First-principles data

Q: What does r2SCAN ΔSCF on r2SCAN+rVV10 geometries give for an O atom (in a molecule with no bond to the surface; bonded to H and C; donating an H bond to O) of intact adsorbed EtCOOH on SiO₂ (amorphous, 4.1 surface OH per nm²) (adsorbate coverage of 0.69 per nm²) (remark: its lab check passed, but had no case like this; one small patch, and a learned potential made the glass; the surface is metastable, as it has a lower form)?
A: The core-level O 1s binding energy (from the vacuum level of the adsorbate-free surface, calibrated to one measured line) is 539.20 eV, the core-level O 1s binding-energy shift (relative to the substrate's own line) is 0.99 eV, the initial-state part of the O 1s shift (relative to the substrate's own line) is 0.60 eV and the final-state (screening) part of the O 1s shift (relative to the substrate's own line) is 0.39 eV.

Task: estimate the HSE06 ΔSCF on r2SCAN+rVV10 geometries result for an O atom (bonded to C and Si, and to Al of the surface) of intact adsorbed SiMe3(OMe) on pristine α-Al₂O₃(0001) (adsorbate coverage of 0.73 per nm²) (remark: its lab check passed, but had no case like this; at best metastable, as a reacted form is lower).
Answer: core-level O 1s binding energy (from the vacuum level of the adsorbate-free surface, calibrated to one measured line) 538.84 eV and core-level O 1s binding-energy shift (relative to the substrate's own line) 3.60 eV